First-principles data

| Crystal | Symmetry | Theory | Remark | Formation enthalpy [eV per atom] |
|---|---|---|---|---|
| SrCaHfNbO6 | I-4 | DFT (PBE) | doubtful: it includes the strain energy of another functional's geometry | -3.05 |
| Hf1 Pd1 Si1 Zr1 | Pm | r2SCAN meta-GGA | - | -0.69 |
| S4 Se4 Ti3 Zr1 | P3m1 | rev-vdW-DF2 | - | -1.33 |
| C2 Mn5 Sc1 Sn2 | I4/mmm | MACE-MPA-0 (machine-learned potential) | - | -0.19 |
| ordered Zr0.5Ti0.5N | R-3m | DFT (PBEsol) | - | -1.91 |
| Cu3 Ni3 Sn2 | Pmm2 | DFT (PBEsol) | - | -0.13 |
| PtNiGeSi | Pm | DFT-LDA | - | -0.55 |
| Cu5 Fe3 | P4mm | MACE-MPA-0 (machine-learned potential) | - | 0.10 |
| TlGeBrI2 | Cm | DFT (PBE) | - | -0.67 |
| In1 N5 Sc3 Y1 | Cmcm | DFT-LDA | doubtful: it includes the strain energy of another functional's geometry | -1.73 |
| Bi1 Ge2 Sb1 Te5 | P3m1 | PBE+SOC | doubtful: it includes the strain energy of another functional's geometry | -0.12 |
| Ca6 Ge1 N2 Si1 | Fm-3m | r2SCAN meta-GGA | - | -0.81 |
| Hf1 O9 Pb3 Zr2 | P4/mmm | RPBE | doubtful: it includes the strain energy of another functional's geometry | -2.30 |
| Cs6OI4 | R-3c | DFT-LDA | - | -1.88 |
| ordered WSe0.75Te1.25 | P3m1 | DFT-LDA | doubtful: it includes the strain energy of another functional's geometry | -0.26 |
| Cl1 Hg2 P1 | R3m | PET-MAD-S 1.6 (machine-learned potential) | doubtful: it includes the strain energy of another functional's geometry | -0.20 |